Simulation summary

Formula; System; Method; Remark; Result
In-Ga-Zn oxide (amorphous, 2:1:3 metal atomic ratio); "Zn atom (bonded to 4 O; 3.12 Å from the defect) at an O vacancy (charge +2; the missing O was bonded to 2 In and 1 Zn; nearest metals Zn at 2.1 Å, In at 2.4 Å, In at 2.8 Å, Zn at 3.1 Å and Zn at 3.1 Å)"; r²SCAN; "such values missed their lab check; a learned potential made the glass; includes a lasting rearrangement of the glass"; "⁶⁷Zn quadrupolar coupling constant C_Q 16.3 MHz; electric field gradient asymmetry parameter 0.84"
amorphous In-Zn oxide (In:Zn = 1:2); "Zn atom (bonded to 4 O; 2.73 Å from the defect) at an O vacancy with one H 2.5 Å away (charge -1; as H on metal; the missing O was bonded to 1 In and 3 Zn; the metals nearest to the vacant site are In at 1.6 Å, Zn at 1.8 Å, Zn at 1.8 Å, Zn at 2.1 Å and In at 3.4 Å)"; HSE06 on r2SCAN geometries; "such values missed their lab check; a learned potential made the glass; it may ionize in a larger cell; metals trap two of the electrons, and in HSE06 such forms are almost never as stable as charge +1"; ⁶⁷Zn quadrupolar coupling constant C_Q 24.3 MHz
a-InZnO (In:Zn = 1:1); "Zn atom (bonded to 4 O; 3.75 Å from the defect) at interstitial H (charge -1; as H on metal; nearest metals Zn at 1.6 Å, In at 1.9 Å, Zn at 2.2 Å, In at 3.2 Å and In at 3.2 Å)"; LAK on r2SCAN geometries; "such values missed their lab check; a learned potential made the glass; usually not the lowest form at this charge"; ⁶⁷Zn quadrupolar coupling constant C_Q 36.7 MHz
amorphous Ga-Zn oxide (Ga:Zn = 1:2); "Zn atom (bonded to 4 O; 2.23 Å from the defect) at interstitial H (charge -1; as a hydroxyl; nearest metals Zn at 2.2 Å, Zn at 2.4 Å, Zn at 2.5 Å, Zn at 2.6 Å and Zn at 2.7 Å)"; r²SCAN; "such values missed their lab check; a learned potential made the glass; metals trap two of the electrons, and in HSE06 such forms are almost never as stable as charge +1; includes a lasting rearrangement of the glass"; "⁶⁷Zn quadrupolar coupling constant C_Q 21.3 MHz; electric field gradient asymmetry parameter 0.54"